Calculated properties

r²SCAN gives CdTe (F-43m) with Al on 3.12% of the Cd sites (4.5×10²⁰ cm⁻³) (periodic array of neutral dopants, at the undoped r2SCAN+rVV10 lattice, no spin-orbit coupling) (remark: not checked against measurements) a doping-induced valence band edge shift (aligned at the host cores) of -0.059 eV, a valence-band-edge spectral weight after doping of 97 %, an Al contribution to the valence band maximum of 0.1 %, an EC(doped) − EC(undoped) with the host cores aligned of -0.080 eV, a retained spectral weight at the conduction band minimum (CBM) of 98 % and an aluminum character of the conduction band edge of 2.3 %.
r2SCAN ΔSCF predicts that an O atom (neighbours Zn at 1.94 Å (which has 4 O), Zn at 2.04 Å (4 O), In at 2.17 Å (6 O), In at 2.45 Å (4 O); 3.85 Å from the defect) at an O vacancy (charge 0; the missing O was bonded to 1 In and 2 Zn; nearest metals Zn at 1.7 Å, In at 1.8 Å, Zn at 2.3 Å, Zn at 3.4 Å and Zn at 3.5 Å) in amorphous In-Zn-O with In:Zn = 1:1 (remark: not checked against measurements; a learned potential made the glass; the structure isn't a minimum in HSE06) has a ΔEB(O 1s) with respect to the pristine-film O average of -0.41 eV.